Computed values

| Formula | Symmetry | Method | Result |
|---|---|---|---|
| Cu3Si | Imm2 | r²SCAN | number of electrons in occupied 3d states per Cu atom 9.7; occupied Cu 3d band center relative to the Fermi level -3.65 eV; number of electrons in occupied 3p states per Si atom 3.3; occupied Si 3p band center relative to the Fermi level -4.98 eV |
| Ba2PdGa3Al4 | P-4m2 | r²SCAN | number of electrons in occupied 4p states per Ga atom 2.6; occupied Ga 4p band center relative to the Fermi level -2.74 eV; number of electrons in occupied 3p states per Al atom 2.2; occupied Al 3p band center relative to the Fermi level -3.12 eV |
| GdRh3Si2 | #191 | r²SCAN | number of electrons in occupied 3p states per Si atom 2.7; occupied Si 3p band center relative to the Fermi level -4.34 eV |
| Sr3Pd2Au2Ge4 | Immm | r²SCAN | number of electrons in occupied 4d states per Pd atom 9.3; occupied Pd 4d band center relative to the Fermi level -3.52 eV; number of electrons in occupied 5d states per Au atom 9.7; occupied Au 5d band center relative to the Fermi level -5.07 eV; number of electrons in occupied 4s states per Ge atom 1.6; occupied Ge 4s band center relative to the Fermi level -8.77 eV |
| O6TiY2Zn | #14 | r²SCAN | number of electrons in occupied 2p states per O atom 5.0; occupied O 2p band center relative to the valence band maximum -2.16 eV |
| B11H6NO18 | #15 | r2SCAN+rVV10 | number of electrons in occupied 2p states per N atom 4.2; occupied N 2p band center relative to the valence band maximum -6.43 eV; number of electrons in occupied 1s states per H atom 0.4; occupied H 1s band center relative to the valence band maximum -6.42 eV; number of electrons in occupied 2p states per B atom 1.1; occupied B 2p band center relative to the valence band maximum -4.82 eV |
| C8H6IN3 | #33 | r2SCAN+rVV10 | number of electrons in occupied 2p states per C atom 2.8; occupied C 2p band center relative to the valence band maximum -4.82 eV; number of electrons in occupied 1s states per H atom 0.7; occupied H 1s band center relative to the valence band maximum -5.93 eV; number of electrons in occupied 2p states per N atom 3.1; occupied N 2p band center relative to the valence band maximum -4.91 eV |
| As3CuHfLa | #11 | r²SCAN | number of electrons in occupied 5d states per La atom 2.0; number of electrons in occupied 4f states per La atom 0.2; occupied La 4f band center relative to the Fermi level -1.39 eV; number of electrons in occupied 5d states per Hf atom 2.8; number of electrons in occupied 3d states per Cu atom 9.7; occupied Cu 3d band center relative to the Fermi level -3.00 eV |
| AuTi2Zn3 | #69 | r²SCAN | number of electrons in occupied 3d states per Ti atom 3.1; occupied Ti 3d band center relative to the Fermi level -1.64 eV; number of electrons in occupied 5d states per Au atom 9.6; occupied Au 5d band center relative to the Fermi level -5.39 eV; number of electrons in occupied 3d states per Zn atom 9.9; occupied Zn 3d band center relative to the Fermi level -7.52 eV |
| La2Rh7 | P63/mmc | r²SCAN | number of electrons in occupied 5d states per La atom 2.1; occupied La 5d band center relative to the Fermi level -2.52 eV; number of electrons in occupied 4f states per La atom 0.2; occupied La 4f band center relative to the Fermi level -1.69 eV; number of electrons in occupied 4d states per Rh atom 8.2; occupied Rh 4d band center relative to the Fermi level -2.43 eV |
| CoHf6Si2 | #189 | r²SCAN | number of electrons in occupied 5d states per Hf atom 3.1; occupied Hf 5d band center relative to the Fermi level -1.84 eV; number of electrons in occupied 3d states per Co atom 7.9; occupied Co 3d band center relative to the Fermi level -2.08 eV; number of electrons in occupied 3p states per Si atom 3.0; occupied Si 3p band center relative to the Fermi level -2.90 eV |
| GaPd2Y6 | #71 | r²SCAN | number of electrons in occupied 4p states per Ga atom 2.6; occupied Ga 4p band center relative to the Fermi level -1.76 eV |
| YNiAu | C2/m | r²SCAN | number of electrons in occupied 4d states per Y atom 2.1; occupied Y 4d band center relative to the Fermi level -2.56 eV; number of electrons in occupied 3d states per Ni atom 8.9; occupied Ni 3d band center relative to the Fermi level -1.62 eV; number of electrons in occupied 5d states per Au atom 9.6; occupied Au 5d band center relative to the Fermi level -5.00 eV |
| AlCuGa | #131 | r²SCAN | number of electrons in occupied 3p states per Al atom 2.2; occupied Al 3p band center relative to the Fermi level -3.76 eV |
| sodium metathioborate (NaBS2) | #167 | r²SCAN | number of electrons in occupied 2p states per B atom 2.3; number of electrons in occupied 3p states per S atom 4.6; occupied S 3p band center relative to the valence band maximum -2.63 eV |
| F4SnZn | #2 | r²SCAN | number of electrons in occupied 2p states per F atom 5.7; occupied F 2p band center relative to the valence band maximum -4.21 eV |
| C9H10Br2N2O3 | #2 | r2SCAN+rVV10 | number of electrons in occupied 2p states per N atom 3.3; occupied N 2p band center relative to the valence band maximum -5.67 eV; number of electrons in occupied 4p states per Br atom 5.0; occupied Br 4p band center relative to the valence band maximum -2.99 eV |
| Pb3Si2B6O16 | P-1 | r²SCAN | number of electrons in occupied 6s states per Pb atom 1.9; occupied Pb 6s band center relative to the valence band maximum -5.02 eV; number of electrons in occupied 6p states per Pb atom 0.8; occupied Pb 6p band center relative to the valence band maximum -3.16 eV; number of electrons in occupied 3p states per Si atom 0.9; occupied Si 3p band center relative to the valence band maximum -5.23 eV |
| Co6Sc5Ti | #65 | r²SCAN | number of electrons in occupied 3d states per Sc atom 2.0; occupied Sc 3d band center relative to the Fermi level -1.77 eV; number of electrons in occupied 3d states per Ti atom 2.9; occupied Ti 3d band center relative to the Fermi level -1.88 eV; number of electrons in occupied 3d states per Co atom 7.9; occupied Co 3d band center relative to the Fermi level -1.74 eV |
| Fe6Ga6Y | #71 | r²SCAN | number of electrons in occupied 4p states per Ga atom 2.3; occupied Ga 4p band center relative to the Fermi level -3.48 eV |
| CoZn4Zr5 | #123 | r²SCAN | number of electrons in occupied 4d states per Zr atom 3.5; occupied Zr 4d band center relative to the Fermi level -1.75 eV; number of electrons in occupied 3d states per Co atom 7.7; occupied Co 3d band center relative to the Fermi level -2.36 eV; number of electrons in occupied 3d states per Zn atom 9.9; occupied Zn 3d band center relative to the Fermi level -7.25 eV |
| MgRh2In | Fm-3m | r²SCAN | number of electrons in occupied 4d states per Rh atom 8.6; occupied Rh 4d band center relative to the Fermi level -1.97 eV; number of electrons in occupied 5s states per In atom 1.2; occupied In 5s band center relative to the Fermi level -6.28 eV; number of electrons in occupied 5p states per In atom 2.3; occupied In 5p band center relative to the Fermi level -3.23 eV |
| AsSn4Te3 | #123 | r2SCAN+rVV10 | number of electrons in occupied 5s states per Sn atom 1.8; occupied Sn 5s band center relative to the Fermi level -6.27 eV; number of electrons in occupied 5p states per Sn atom 2.0; number of electrons in occupied 4s states per As atom 1.7; occupied As 4s band center relative to the Fermi level -10.41 eV; number of electrons in occupied 4p states per As atom 3.6 |
| FeNb3Ta2 | #65 | r²SCAN | number of electrons in occupied 5d states per Ta atom 4.0; occupied Ta 5d band center relative to the Fermi level -1.92 eV; number of electrons in occupied 4d states per Nb atom 4.3; occupied Nb 4d band center relative to the Fermi level -1.91 eV; number of electrons in occupied 3d states per Fe atom 6.7; occupied Fe 3d band center relative to the Fermi level -2.13 eV |